First-principles data

KLaGe₂O₆ (Imm2, No. 44) by PBEsol+U (remark: doubtful) -> hole mass (harmonic mean over directions) 1.204 m_e